Computed values

Al2Cu [P-3m1, no. 164], -1% isotropic strain within the (0001) plane / PBEsol / wavenumber of the lowest-lying optical phonon at the Brillouin zone centre (negative if imaginary) 158.6 cm⁻¹